Q: What does r2SCAN meta-GGA give for Zr2CuSb3 (P-4m2)?
A: The reflectivity (450 nm) is 43 %, the reflectivity (550 nm) is 42 %, the reflectivity (633 nm) is 46 % and the reflectivity (650 nm) is 49 %.

Q: What does r2SCAN meta-GGA give for Au₁₁CaSi (No. 12)?
A: The reflectivity (450 nm) is 51 %, the reflectivity (550 nm) is 65 %, the reflectivity (633 nm) is 70 % and the reflectivity (650 nm) is 70 %.

Q: What does r2SCAN meta-GGA give for CaGeNi₂Si (No. 107)?
A: The reflectivity (450 nm) is 38 %, the reflectivity (550 nm) is 39 %, the reflectivity (633 nm) is 48 % and the reflectivity (650 nm) is 50 %.

Task: estimate the r2SCAN meta-GGA result for Ag₃Mg₄Ni (No. 123).
Answer: reflectivity (450 nm) 77 %, reflectivity (550 nm) 67 %, reflectivity (633 nm) 64 % and reflectivity (650 nm) 65 %